Computed values

formula, functional, remark, result
reaction of adsorbed Al(CH3)2 with adsorbed WOF4 to form adsorbed Al(CH3)2F and WOF3 on W(110), harmonic transition-state theory on optB88-vdW//rev-vdW-DF2, "the same calculation in rev-vdW-DF2 missed its lab check on barriers; only an estimate, as no saddle converged", "log10 of the forward rate constant in s⁻¹ at 200 °C, per site at unit coverages 13.0; log10 of the forward rate constant in s⁻¹ at 300 °C, per site at unit coverages 13.1; log10 of the forward rate constant in s⁻¹ at 400 °C, per site at unit coverages 13.1"
the reaction TiH(NH2)Cl* → TiH(NH2)* + Cl* on N/Ti-terminated TiN(100), harmonic transition-state theory on rev-vdW-DF2, this method missed its lab check on barriers, "log10 of the forward rate constant in s⁻¹ at 200 °C -0.7; log10 of the forward rate constant in s⁻¹ at 300 °C 1.7; log10 of the forward rate constant in s⁻¹ at 400 °C 3.3; log10(k_rev/s⁻¹) at 300 °C, per site at unit coverages 10.9"
the reaction cyclo[C(CH2CH3)CH2CH2CHCHCH]* → cyclo[C(CH2CH3)CH2CHCHCHCH]* + H* on Mo(111), harmonic transition-state theory on RPBE//rev-vdW-DF2, -, "log10 of the forward rate constant in s⁻¹ at 200 °C 9.9; log10 of the forward rate constant in s⁻¹ at 300 °C 10.5; log10 of the forward rate constant in s⁻¹ at 400 °C 10.8; log10(k_rev/s⁻¹) at 300 °C, per site at unit coverages 7.5; log10 of the reactive sticking probability at 300 °C -1.4"
reaction Ru(CH3NC(CH3)NCH2)* → Ru* + CH3NC(CH3)NCH2* on Ru/Si-terminated CsCl-type RuSi(110), harmonic transition-state theory on r2SCAN+rVV10//rev-vdW-DF2, the same calculation in rev-vdW-DF2 missed its lab check on barriers; the saddle is mainly another motion than the bond's breaking, "log10 of the forward rate constant in s⁻¹ at 200 °C -1.2; log10 of the forward rate constant in s⁻¹ at 300 °C 1.5; log10 of the forward rate constant in s⁻¹ at 400 °C 3.4; log10(k_rev/s⁻¹) at 300 °C, per site at unit coverages 6.7"